Simulation summary

MS-B86bl run on WAs2 (space group C2/m, No. 12), +1% (001) biaxial strain finished: D(E) averaged from about 0.2 eV below to about 0.2 eV above E_F = 0.387 states/eV per atom, strain-induced change in total energy = 3.090 meV atom⁻¹, mean in-plane normal stress in the tension-positive convention = 2.900 GPa
PET-OMat-S (machine-learned potential) run on Ta2NbTi3C3 (space group P3m1, No. 156) finished: atomic volume = 13.6 Å^3/atom